Calculated properties

monoclinic Na$_2$TbHoS$_4$ (space group P2/m, monoclinic)
functional: r²SCAN
V/N: 22.6 Å3/atom

C12H22N6O10 (space group P-1)
functional: r2SCAN+rVV10
electron occupation of the 2p subshell per nitrogen atom: 3.7
barycentre of the filled part of the N 2p band referenced to the valence band edge E$_v$: -4.48 eV

tetragonal Fe$_3$GeN (space group P$\bar{4}$m2, tetragonal)
functional: r²SCAN
N NQCC (absolute value): 0.044 MHz
highest nuclear quadrupole resonance frequency of nitrogen: 0.033 MHz

orthorhombic La$_2$CuTiSe$_5$ (space group Cmc2$_1$, orthorhombic)
functional: r²SCAN
V/N: 23.5 Å3/atom

rhombohedral Tb$_7$RuI$_{12}$ (space group R$\bar{3}$, rhombohedral)
functional: r2SCAN+rVV10
bulk modulus of elasticity: 21.0 GPa

Ca6Bi3As (space group P21/c)
functional: r2SCAN+rVV10 shifted to the HSE06 gap
long-wavelength limit of the optical refractive index n$_∞$: 3.10
high-frequency dielectric constant: 9.62
refractive index at 589 nm: 3.98
static electronic birefringence: 0.082
double refraction for 589 nm light: 0.291
absorption threshold for vertical transitions at α = 1 μm⁻¹: 1.25 eV

K3Mn4F12 (space group Im-3m)
functional: r2SCAN+U
d(log moment)/d(log volume): 0.02
bulk modulus of elasticity: 79.7 GPa

Au2MnAl (space group P4/mmm)
functional: r²SCAN
modulus of the Mn atomic spin moment with SO coupling: 4.08 Bohr magnetons

Mo4Ga20Te (space group I4/m)
functional: r²SCAN
formation energy per atom: -0.15 eV per atom

YRhB4 (space group I4/mmm)
functional: r²SCAN
average imaginary part of the interband relative permittivity (800–2500 nm): 21

cubic Tl$_5$GaCl$_8$ (space group F$\bar{4}$3m, cubic)
functional: r2SCAN+rVV10
conduction-band effective mass: 2.10 mₑ

cubic PuSb$_4$O$_{12}$ (space group Im$\bar{3}$, cubic)
functional: r2SCAN+U
(V$_{xx}$ − V$_{yy}$)/V$_{zz}$ at the O site: 0.49
O NQCC (absolute value): 7.33 MHz
highest nuclear quadrupole resonance frequency of oxygen: 2.11 MHz

HfMn6Ga2Sn4 (space group P6/mmm)
functional: r²SCAN
electron occupation of the 5d subshell per hafnium atom: 3.1
Hf 5d-band center vs. E$_F$ (occupied states): -2.17 eV
electron occupation of the 3d subshell per manganese atom: 5.7
Mn 3d-band center vs. E$_F$ (occupied states): -2.90 eV
electron occupation of the 4s subshell per gallium atom: 1.2
Ga 4s-band center vs. E$_F$ (occupied states): -7.12 eV

hexagonal LiDySn (space group P6$_3$mc, hexagonal)
functional: r²SCAN
g(E$_F$): 0.18 per eV per atom

hexagonal Yb$_2$Ni$_{12}$As$_7$ (space group P$\bar{6}$, hexagonal)
functional: r²SCAN
bare plasma frequency ω$_{pl}$: 2.36 eV
root-mean-square Fermi velocity: 1.89 ×10⁵ m/s
λ × ρ$_0$: 18.1 ×10⁻¹⁶ Ω m²
lowest Drude plasma frequency: 1.75 eV
max. plasma freq.: 3.25 eV
product of bulk resistivity and mean free path (ρ$_{0λ}$) along the optimal axis: 10.3 ×10⁻¹⁶ Ω m²

monoclinic In$_4$SnSe$_7$ (space group Pc, monoclinic)
functional: r2SCAN+rVV10
V/N: 31.0 Å3/atom

monoclinic Sc$_8$Co$_2$Bi (space group C2/m, monoclinic)
functional: r²SCAN
electron occupation of the 6p subshell per bismuth atom: 4.1
Bi 6p-band center vs. E$_F$ (occupied states): -3.40 eV

tetragonal BaSrF$_4$ (space group I4$_1$/amd, tetragonal)
functional: r²SCAN
energy offset between the first and second valence bands: 0.00 eV

tetragonal Sc$_5$InGa$_2$ (space group I4/mcm, tetragonal)
functional: r²SCAN
formation energy per atom: -0.57 eV per atom

orthorhombic Na$_2$Os$_2$O$_7$ (space group Imma, orthorhombic)
functional: r²SCAN
computed band gap with SOC: 0.00 eV

hexagonal NdAgPb (space group P6$_3$mc, hexagonal)
functional: r²SCAN
d$_{NN}$(Ag–Pb): 2.89 Å
d$_{NN}$(Nd–Ag): 3.16 Å

EuSnSi3O9 (space group P-6c2)
functional: r2SCAN shifted to the HSE06 gap
long-wavelength limit of the optical refractive index n$_∞$: 1.66
high-frequency dielectric constant: 2.76
refractive index at 589 nm: 1.73
static electronic birefringence: 0.005
double refraction for 589 nm light: 0.003
absorption threshold for vertical transitions at α = 1 μm⁻¹: 2.36 eV

monoclinic NaWF$_5$ (space group C2/c, monoclinic)
functional: r2SCAN+U
V/N: 15.4 Å3/atom

tetragonal La$_2$AgAu$_4$Ge$_3$ (space group P$\bar{4}$m2, tetragonal)
functional: r²SCAN
bare plasma frequency ω$_{pl}$: 4.06 eV
root-mean-square Fermi velocity: 5.21 ×10⁵ m/s
λ × ρ$_0$: 19.2 ×10⁻¹⁶ Ω m²
lowest Drude plasma frequency: 3.59 eV
max. plasma freq.: 4.27 eV
product of bulk resistivity and mean free path (ρ$_{0λ}$) along the optimal axis: 17.4 ×10⁻¹⁶ Ω m²